DFT results

Within DFT-HSE06, an interstitial O2 molecule in amorphous Ga-Zn oxide (Ga:Zn = 1:5) (at a site beside a void where it rests at charge 0 as a triplet O2 molecule, with O bonded to no metal, and O bonded to Zn at 2.47 Å, Fermi level at the conduction band minimum, against O2 gas) (remark: a learned potential made the glass; not checked against measurements, and a related check on crystals missed; without dispersion; one site in one model) is found to have a formation energy (charge 0) of 1.21 eV and a formation energy (charge -1) of 0.25 eV.
tungsten nickel nitride (W3Ni2N) (P4132) (relaxed using the r2SCAN functional) was studied in LAK, where its mean Fermi velocity equals 1.86 ×10⁵ m/s.
a bilayer of WSSe (Se-W-S from the bottom) on MoSSe (Se-Mo-S from the bottom) in AbA CaC stacking (stacking listed bottom to top, anions in uppercase, layers strained to a common in-plane lattice constant) was studied in optB86b-vdW (remark: not checked against measurements), where its electrostatic potential step (vacuum above minus below) equals -1281.5 mV, its interlayer shear mode of rigid layers equals 19.0 cm-1 and its interlayer breathing mode of rigid layers equals 30.2 cm-1.
Within PBEsol ΔSCF on r2SCAN+rVV10 geometries, a Mo atom (in ClH3MoO3; bonded to 3 O and Cl, and to 2 O of the surface) of the adsorbed product of the step O-MoCl2(OH)2* + H2O → O-MoCl(OH)3* + HCl (earlier: MoCl5 binds at O-H and loses Cl as HCl, then H2O replaces the grafted group's Cl with OH, releasing HCl (twice)) on α-cristobalite SiO2(101) with 4.9 single silanols per nm² (coverage 0.61 per nm²) (remark: its lab check passed, but had no case like this; its calibration, in a metal, may not carry over; the product may have lower forms; about the mean of a spin-split line; functionals disagree widely; less sure for a transition metal in a compound) is found to have a core-level Mo 3d5/2 binding energy (from the vacuum level of the adsorbate-free surface, calibrated to one measured line) of 237.46 eV.
Within transition-state theory on PBEsol, an isolated ruthenium adatom at a B step on Ru(0001) (remark: the same calculation in r2SCAN+rVV10 missed its lab check on barriers; functionals disagree on its spin; the prefactor is assumed, and may be tenfold off) is found to have a rate per path of descending the step by exchange (25 °C) of 63 s⁻¹, a rate per path of descending the step by exchange (100 °C) of 9100 s⁻¹, a rate per path of descending the step by exchange (250 °C) of 2.6e+06 s⁻¹ and a rate per path of descending the step by exchange (400 °C) of 6.1e+07 s⁻¹.
A Ga atom (bonded to 5 O; 3.47 Å from the defect) at an O vacancy (charge +2; the missing O was bonded to 1 In, 2 Ga and 1 Zn; nearest metals Ga at 2.2 Å, Ga at 2.2 Å, In at 2.3 Å, Zn at 2.7 Å and In at 3.3 Å) in InGaZnO4 with an amorphous structure was studied in DFT-r2SCAN (remark: such values missed their lab check; a learned potential made the glass; the sign means little, as η is near 1), where its quadrupole coupling C_Q of ⁷¹Ga equals 9.2 MHz and its field-gradient asymmetry η equals 0.99.
a tetragonal P4mm PbTiO3(001) slab between two Ru-terminated RuAl(001) contacts held at the same potential (abrupt interfaces, CsCl-type RuAl strained to match a single-domain, PbO-terminated film of 17 cation planes) was studied in HSE06 band edges on the r2SCAN+rVV10 line-up (remark: this method missed its lab check; the electrode is strained by up to 8.0%), where its electron barrier (interface that the polarization points away from) equals 0.87 eV, its electron barrier (interface that the polarization points toward) equals 1.06 eV, its hole barrier (interface that the polarization points away from) equals 2.09 eV and its hole barrier (interface that the polarization points toward) equals 1.90 eV.
Within DFT-HSE06, an O vacancy near the interface of amorphous ZrO2 on amorphous Al2O3 (0.6 Å into the amorphous ZrO2 from interface 2, at a site bonded to 1 Al + 3 Zr, Fermi level at the VBM of amorphous ZrO2, against O2 molecules) (remark: one site in one model; not checked against measurements) is found to have a formation energy (charge +1) of 2.58 eV and a formation energy (charge 0) of 6.07 eV.